Within PET-OMat-S (machine-learned potential), GaIn3BN5 in No. 160 is found to have a lowest zone-center optical phonon frequency (negative if imaginary) of -221.4 cm⁻¹.
Within PET-OMat-S (machine-learned potential), ordered AlP0.5As0.5 in No. 31 is found to have a lowest zone-center optical phonon frequency (negative if imaginary) of 86.57 cm⁻¹.